[DFT-PBEsol] SrTaNO₂ (Ama2, #40): formation enthalpy = -2.50 eV/atom
[PBE+D3(BJ)] AlB₃N₃As (Pmm2, #25): formation enthalpy = -0.33 eV/atom
[BLYP] Ni2In-type Fe₂Ge (remark: doubtful: it includes the strain energy of another functional's geometry): formation enthalpy = 0.17 eV/atom
[DFT-PBE] NbMnPb (P6̄2m, #189) (remark: doubtful: it includes the strain energy of another functional's geometry): formation enthalpy = 0.50 eV/atom